First-principles data

Calculations on hydrogen interstitial close to the amorphous HfO2/amorphous InGaZn4O7 interface (on the a-InGaZn4O7 side, 0.5 Å from interface 2, bonds: 1 O at charge +1, 2 Zn at charge -1) with HISS (remark: one site in one model; shallow levels aren't counted) yield a stable charge state q for any EF in the a-InGaZn4O7 gap of 1 e.